Simulation summary

## C10H13O11Pr (#2)
r²SCAN+rVV10 results
second-order elastic constant C44: 8.0 GPa
second-order elastic constant C55: 16.8 GPa
second-order elastic constant C66: 11.5 GPa
second-order elastic constant C14: -1.0 GPa
second-order elastic constant C15: 0.8 GPa
second-order elastic constant C16: 2.7 GPa